DFT results

RuRh2CoAl4 in P4mm, no. 99 by DFT (PBE) => volume 13.1 Å³/atom
AlBN2 in Pmm2, no. 25, P = 6 GPa by r2SCAN+rVV10 => volume 9.6 Å³/atom